Calculated properties

With r²SCANh, we obtain for osbornite (TiN) a length of lattice vector a of 4.220 Å. Measurements on it find a = 4.25 Å (B1).